Calculated properties

potassium manganese hydride (K₃MnH₅) [I4/mcm], neutral missing hydrogen atom (1-fold site), 36-site supercell by DFT-r2SCAN (remark: not the ground state) -> net μ_spin per cell 19 μB, highest spin magnetic moment among all atomic sites 3.654 μB
Y₃AsS₂ [Immm] by DFT-PBEsol -> density of states within about 0.2 eV of the Fermi energy 0.366 states/eV per atom, G_H 55.74 GPa, VRH-averaged elastic modulus E 139.9 GPa, ν_H 0.255, longitudinal wave velocity of the polycrystalline aggregate 5.694 km/s, transverse wave speed c_T in a polycrystalline solid 3.267 km/s
intermetallic CoAu₈ (100) surface [I4/mmm], 8.7 Å thick film by EAM (force field) (remark: not the ground state) -> surface energy per unit area 1.2 J m⁻²
germanium(II) iodide [P3̄m1] by DFT-HSE06 -> calculated band-gap energy 2.6 eV
B1 zinc monoxide, sodium-on-zinc substitution, 1 of 27 replaced by PET-OMat-S+D3(BJ) (machine-learned potential) -> ΔE_sub -0.6 eV
Sn₂Ge₅C [Pm], neutral interstitial tin, 32-site supercell by DFT (LDA) -> density of states within about 0.4 eV of the Fermi energy 0.222 states/eV per atom
D022 tantalum trialuminide, lithium-on-tantalum substitution, 1 of 9 replaced by DFT-PBEsol -> ΔE_sub 1.2 eV
gallium orthotantalate (010) surface [Pbcn], 5.8 Å thick film by r2SCAN+D3(BJ) -> E_vac − E_VBM 7.8 eV
gadolinium copper oxide (Gd₃CuO₆) [P1̄], (110) facet, 8.8 Å thick film by DFT-r2SCAN -> total magnetic moment per atom 2.1 μ_B/atom
intermetallic SrZn₂ [P6₃/mmc], cadmium-on-zinc substitution (6-fold site), 1 of 24 replaced by HSE12 -> density of states within about 0.4 eV of the Fermi energy 0.399 states/eV per atom
Ti2Pd2InSb [Fdd2], neutral Ti vacancy, 24-atom cell, from the pure elements by DFT-PBEsol (remark: doubtful) -> defect formation energy 2.9 eV
lead bismuth oxide (PbBi₂O₆) [P3̄1m] by AM05 -> E_form -0.9 eV atom⁻¹
chromium silver zinc telluride (Cr₄AgZnTe₈) [F4̄3m] by DFT-r2SCAN -> density of states within about 0.4 eV of the Fermi energy 0.260 states/eV per atom, spin polarization near the Fermi level 27.49 %, highest spin magnetic moment among all atomic sites 3.261 μB
bismuth oxyselenide [I4/mmm], cobalt-on-bismuth substitution, 1 of 10 replaced by DFT-HSE06 -> calculated widest gap in the density of states around E_F 1.173 eV, calculated energy separation between the highest filled and lowest empty states 1.173 eV, net μ_spin per cell 2 μB, highest spin magnetic moment among all atomic sites 1.898 μB
La2Ir3PdAl4 [P-4m2], neutral Al-on-Pd antisite, 40-atom cell by OFR2 -> density of states within about 0.4 eV of the Fermi energy 0.652 states/eV per atom
intermetallic Fe₅Ni₆Cu [Cmmm] by EAM (force field) -> bulk elastic modulus 139 GPa
Nb2Si [I4/mcm], (100) surface, 9.2 Å film by DFT-r2SCAN -> calculated band-gap energy 0.0 eV
cesium uranium gold selenide (CsUAuSe₃) [Cmcm], (110) facet, 12.0 Å thick film by DFT (LDA) -> density of states within about 0.2 eV of the Fermi energy 1.500 states/eV per atom, spin polarization near the Fermi level 100 %, highest spin magnetic moment among all atomic sites 1.944 μB
Sr₂AsCl [R3̄m] by GW (G₀W₀@r2SCAN) -> calculated lowest direct bandgap 2.252 eV
intermetallic Y₅Ru₄Ni [P4/mmm] by DFT-PBEsol -> density of states within about 0.2 eV of the Fermi energy 0.567 states/eV per atom, G_H 49.36 GPa, VRH-averaged elastic modulus E 129.9 GPa, elastic modulus C11 211.9 GPa, elastic modulus C12 70.02 GPa, elastic modulus C13 74.39 GPa
Cs₂HOCl, (010) surface slab, thickness: approx. 9 Å, indexing: ordered cell, substitution: K for outermost Cs by DFT-r2SCAN -> E_vac − E_VBM 5.0 eV
intermetallic Sr₅Mg₄Zn (101) surface [P4/mmm], 8.0 Å thick film by DFT-r2SCAN -> E_vac − E_F 2.9 eV
Hf5Fe4Pd [P4/mmm], (101) surface, 6.0 Å film by DFT-r2SCAN -> E_vac − E_F 3.9 eV
YHfPt4Ga2 [P-6m2] by DFT-PBEsol -> softest optical mode frequency at q = 0 (negative if unstable) 61.85 1/cm